Calculated properties

formula	space group	system	theory	remark	result
monoclinic ZrO$_{2}$	P2$_{1}$/c, No. 14	Co substituting for Zr, charge 0, spin 5/2, about C1 symmetry, nucleus: Co with 6 O at 1.84 to 2.15 Å, part of the defect and with the most spin	r2SCAN on HSE06 geometries	-	net spin on the atom (in its Voronoi cell) 3.100 electrons
ZB InP	-	Ga substituting for P, charge +3, spin 1/2, about Cs symmetry, nucleus: Ga with 1 P at 2.67 Å and 3 In at 2.78 to 3.02 Å, part of the defect and with the most spin	PBEsol on HSE06 geometries	this charge is never the stable one	net spin on the atom (in its Voronoi cell) 0.246 electrons
HfSiO4	I41/amd	Al on Si's site next to Ti on Hf's site, charge +2, spin 3/2, about C1 symmetry, nucleus: Ti with 7 O at 1.93 to 2.30 Å, part of the defect, 4.64 Å from the atom with the most spin	r2SCAN on HSE06 geometries	-	net spin on the atom (in its Voronoi cell) -0.036 electrons
baddeleyite-type HfO$_{2}$	-	Ca substituting for Hf paired with Ta substituting for Hf, charge 0, spin 1/2, about C1 symmetry, nucleus: Hf with 7 O at 2.04 to 2.26 Å, 3.98 Å from the atom with the most spin	PBEsol on HSE06 geometries	this charge is never the stable one	net spin on the atom (in its Voronoi cell) 0.007 electrons
HfZrO$_{4}$	Pc, No. 7	La substituting for Hf paired with W substituting for Hf, polar orthorhombic phase, Hf and Zr in alternate (001) planes, charge -1, spin 1, about C1 symmetry, nucleus: Hf with 7 O at 2.04 to 2.24 Å, 3.46 Å from the atom with the most spin	DD-PBE0 on HSE06 geometries	-	net spin on the atom (in its Voronoi cell) 0.003 electrons
3C-GaP	-	Si substituting for Ga paired with a missing Ga atom, charge -1, spin 1/2, about C1 symmetry, nucleus: P with 3 Ga at 2.35 Å, with the most spin	r2SCAN on HSE06 geometries	-	net spin on the atom (in its Voronoi cell) 0.561 electrons
4H-SiC	-	Re substituting for Si, 4H polytype, charge 0, spin 1/2, on the hexagonal site of Si, about Cs symmetry, nucleus: Si with 4 C at 1.86 to 1.89 Å, 3.11 Å from the atom with the most spin	DD-PBE0 on HSE06 geometries	a mean over unlike nuclei or directions	net spin on the atom (in its Voronoi cell) 0.016 electrons
rutile SnO2	P42/mnm	Al on Sn's site next to Ga on Sn's site, charge -1, spin 1/2, about Cs symmetry, nucleus: Sn with 6 O at 2.04 to 2.19 Å, 2.19 Å from the atom with the most spin	r2SCAN on HSE06 geometries	-	net spin on the atom (in its Voronoi cell) -0.007 electrons
anatase TiO$_{2}$	-	Y substituting for Ti paired with the H interstitial, charge +1, spin 1/2, about Cs symmetry, nucleus: Y with 6 O at 2.14 to 2.34 Å, part of the defect, 2.34 Å from the atom with the most spin	DD-PBE0 on HSE06 geometries	a lower, rearranged state exists	net spin on the atom (in its Voronoi cell) -0.001 electrons
hexagonal GaN	-	Au substituting for Ga, charge 0, spin 1, about Cs symmetry, nucleus: Ga with 4 N at 1.93 to 1.95 Å, 3.32 Å from the atom with the most spin, mean of 2 alike	r2SCAN on HSE06 geometries	the ground state is unsure	net spin on the atom (in its Voronoi cell) -0.001 electrons
cubic Y$_{2}$O$_{3}$	-	Ge substituting for Y paired with N substituting for O, charge +3, spin 1/2, on the Y site with 6 O at a mean 2.28 Å, about C1 symmetry, nucleus: Y with 6 O at 2.20 to 2.42 Å, 3.27 Å from the atom with the most spin	DFT-HSE06	-	net spin on the atom (in its Voronoi cell) 0.005 electrons; net s spin on the atom (in its PAW sphere) 0.001 electrons; net p spin on the atom (in its PAW sphere) 0.004 electrons; net d spin on the atom (in its PAW sphere) 0.004 electrons; net f spin on the atom (in its PAW sphere) 0.001 electrons
C	Fd$\bar{3}$m, No. 227	In on a lattice site, charge 0, spin 1/2, about C3v symmetry, nucleus: C with 3 C at 1.49 Å and 1 In at 1.95 Å, with the most spin	r2SCAN on HSE06 geometries	-	net spin on the atom (in its Voronoi cell) 0.406 electrons
wurtzite ZnO	P63mc	Ag on Zn's site next to Al on Zn's site, charge +1, spin 1/2, about C1 symmetry, nucleus: Zn with 4 O at 1.96 to 1.98 Å, 3.15 Å from the atom with the most spin	DFT-HSE06	-	net spin on the atom (in its Voronoi cell) 0.008 electrons; net s spin on the atom (in its PAW sphere) -0.002 electrons; net d spin on the atom (in its PAW sphere) 0.009 electrons
zircon (ZrSiO$_{4}$)	-	oxygen–silicon divacancy, charge -1, spin 1/2, about C1 symmetry, nucleus: Si with 4 O at 1.62 to 1.63 Å, 5.49 Å from the atom with the most spin	r2SCAN on HSE06 geometries	this charge is never the stable one	net spin on the atom (in its Voronoi cell) 0.000 electrons
tetragonal SrTiO$_{3}$	-	Os substituting for Ti, charge +1, spin 3/2, about C1 symmetry, nucleus: Ti with 6 O at 1.87 to 2.04 Å, 3.93 Å from the atom with the most spin, mean of 3 alike	PBEsol on HSE06 geometries	some of the distortion may be the host's own	net spin on the atom (in its Voronoi cell) 0.028 electrons
beta-Ga$_{2}$O$_{3}$	-	Hf substituting for Ga paired with Mg substituting for Ga, charge +1, spin 1/2, on the Ga site with 6 O at a mean 2.00 Å and the Ga site with 6 O at a mean 2.00 Å, about C1 symmetry, nucleus: Mg with 6 O at 1.98 to 2.12 Å, part of the defect, 2.12 Å from the atom with the most spin	r2SCAN on HSE06 geometries	-	net spin on the atom (in its Voronoi cell) -0.004 electrons